Calculated properties

(110)-oriented cubic gallium antimonide surface, 4.4 Å film / GGA-PBEsol / conduction band minimum below the vacuum level: 3.7 eV; vs experimental value: electron affinity 4.06 eV (single crystal, (110) face, photoelectric threshold minus gap)
(010)-oriented orthorhombic Cd3SeTe2 surface in Imm2, 20.2 Å film / LAK / conduction band minimum below the vacuum level: 4.1 eV
InSbSeTe2 in R3m, sheet, 3 layers / r2SCAN+D3(BJ) (remark: doubtful) / conduction band minimum below the vacuum level: 4.9 eV
monoclinic In5GaSe4S2 in Cm, 2D form, 2 layers / r2SCAN+D3(BJ) / conduction band minimum below the vacuum level: 4.5 eV
tetragonal ZrO2 (zirconia) in P42/nmc, (100) slab, 3.6 Å film / GGA-PBE / conduction band minimum below the vacuum level: 2.5 eV; vs experimental value: ZrO2 (phase not stated): electron affinity 2.4 eV
(100)-oriented orthorhombic CsCNS surface in Pnma, 4.1 Å film / r²SCAN / conduction band minimum below the vacuum level: 1.1 eV
(11-20)-oriented hexagonal CaCuP surface in P63/mmc, 6.1 Å film / GGA-PBE / conduction band minimum below the vacuum level: 3.6 eV
(0001)-oriented β-germanium nitride surface in P63/m, 4.6 Å film / GGA-PBE / conduction band minimum below the vacuum level: 5.7 eV
(001)-oriented tetragonal NaLuO2 surface in I41/amd, 10.1 Å film / PW91 / conduction band minimum below the vacuum level: 1.5 eV
Hg2ZnSTe2 in Imm2, (010) surface, 8.8 Å film / RPBE / conduction band minimum below the vacuum level: 4.2 eV
(010)-oriented monoclinic Mg3CdO4 surface in C2/m, 7.7 Å film / GGA-PBE / conduction band minimum below the vacuum level: 3.8 eV
(11-20)-oriented rhombohedral SnGe4STe4 surface in R3m, 6.3 Å film / GGA-PBE / conduction band minimum below the vacuum level: 4.3 eV
MgSiO3 in C2/m, (100) surface, 5.2 Å film / LDA / conduction band minimum below the vacuum level: 3.9 eV
(11-20)-oriented wurtzite magnesium telluride surface, 11.4 Å film / r²SCAN / conduction band minimum below the vacuum level: 2.9 eV
(11-20)-oriented rhombohedral Si2GeSn surface in R3m, 4.1 Å film, hydrogen-capped / GGA-PBE / conduction band minimum below the vacuum level: 2.9 eV
cooperite (platinum(II) sulfide), (101) slab, 18.1 Å film / GGA-PBEsol / conduction band minimum below the vacuum level: 5.0 eV